DFT results

When the reaction La* + Cl* + HCOOH(g) → La(HCOO)* + HCl(g) at a top La atom (originally bonded to 8 Cl) on (10-10) LaCl3 surface (1.96 nm^2 surface supercell) is calculated with RPBE//r²SCAN+rVV10 (remark: not checked against measurements), the reaction energy of the ligand uptake step is -0.16 eV.

When substitutional Zr at the Rh site of the Σ5 (310)[001] symmetric tilt grain boundary in CsCl-type RhAl (1 solute atom per 0.84 nm²) is calculated with r2SCAN meta-GGA (remark: not checked against measurements), the min E_seg vs. substitutional solute in bulk RhAl (E_seg < 0: segregation favored) is -2.74 eV.